DFT results

crystal  space group  case  functional  remark  result  experiment
tetragonal Zn3PdRh2  P4/mmm, tetragonal  +1% biaxial strain parallel to (100)  r2SCAN+D3(BJ)-ATM  -  volume per atom 13.5 Å³ per atom  -
cubic Pd3Si  Pm-3m, cubic  -  HSE06  -  formation energy per atom -0.53 eV per atom  Pd3Si (Pnma): formation enthalpy -253 kJ/mol (298 K)
orthorhombic PbAg2SrS4  I222, orthorhombic  using the SrAg2GeS4 cell parameters  MGGAC  -  average DOS within approximately ±0.2 eV of the Fermi level 0.376 states/eV per atom  -
rhombohedral W3Fe5  R32, rhombohedral  -  AM05  -  net magnetization 0.92 Bohr magnetons per atom  -
orthorhombic Cd2Zn2SSeTe2  Fmm2, orthorhombic  -  LDA  -  volume per atom 26.8 Å³ per atom  -
orthorhombic NiNbTi2  Cmmm, orthorhombic  -  vdW-DF3-opt1  -  calculated VBM–CBM gap 0.00 eV  -
tetragonal Hg4BeSe5  I-4, tetragonal  -  HISS  -  calculated VBM–CBM gap 0.91 eV  -
trigonal PbGe8Si3  P3m1, trigonal  under 2 GPa pressure  PBEsol  -  volume per atom 22.6 Å³ per atom  -
tetragonal GaZn2CuS4  I-4, tetragonal  -  r2SCAN  without LO-TO splitting  highest Γ-point phonon frequency 359 cm⁻¹  -
tetragonal InNbTa2  P4/mmm, tetragonal  using the Zr2NbIn cell parameters  LDA  -  average DOS within approximately ±0.2 eV of the Fermi level 0.579 states/eV per atom  -
monoclinic Mg2SrCs2S4  C2/m, monoclinic  -  LDA  -  volume per atom 27.5 Å³ per atom  -
hexagonal Cu2Hf  P6/mmm, hexagonal  +1.5% biaxial strain parallel to (0001)  HSEsol  doubtful  energy relative to the unstrained structure 6.503 meV/atom  -
La2NiO2  I4/mmm  -  HSE12  -  average DOS within approximately ±0.2 eV of the Fermi level 0.210 states/eV per atom; spin polarization near E_F 7.54 %; maximum local spin moment 1.043 μB  -
stannite HgCu2SiTe4  -  -0.8% axial strain in the [100] direction  TASK  -  calculated VBM–CBM gap 0.49 eV  -
tetragonal Cu3Nb  P4/nmm, tetragonal  using the NbAu3 cell parameters  HSE06  -  average DOS within approximately ±0.2 eV of the Fermi level 0.505 states/eV per atom  -
monoclinic Hg2Cd2Mg2TeS5  C2, monoclinic  -  HISS  -  minimum optical phonon frequency ω_min at the Γ point (imaginary modes negative) 26.73 cm⁻¹  -
MgAl2O4 spinel  Fd-3m  -2.4% biaxial strain in the (111) plane  r2SCAN  -  energy relative to the unstrained structure 16.86 meV/atom; average in-plane stress (tensile positive) -12.03 GPa  -
cubic In2Pd  Fm-3m, cubic  -  LDA (VWN)  -  average DOS within approximately ±0.2 eV of the Fermi level 0.385 states/eV per atom; Fermi-surface average of v_F 11.33 10⁵ m/s  -
In4GaAs2Sb3  R3m  -  PET-OMat-S (machine-learned potential)  -  c44 18.85 GPa; VRH Poisson's ratio 0.284; Vickers hardness H_V from an empirical formula 3.129 GPa; isotropic aggregate V_P 3.586 km s⁻¹; transverse wave speed c_T in a polycrystalline solid 1.970 km s⁻¹; Θ_D (elastic) 204.9 K  -
RhNiAl2  Cmmm  -  LDA  -  volume per atom 12.3 Å³ per atom  -
Cd3Ga3Sb3Se2S  Cm  -  HISS  -  electron effective mass m* 0.11 m₀  -
In2AlGaP3As  Cm  -  DD-r2SCANH  -  calculated VBM–CBM gap 1.88 eV  -
tetragonal VSiSb  P4/nmm, tetragonal  using the NbSiSb cell parameters  r2SCAN  doubtful  ρ(300 K) 39.0 μΩ cm  -
zinc blende magnesium telluride  -  -1% axial strain in the [110] direction  r2SCAN  without LO-TO splitting  highest Γ-point phonon frequency 241 cm⁻¹  unstrained MgTe (phase not stated): zone-centre TO phonon 235 cm⁻¹ (300 K, Raman spectroscopy)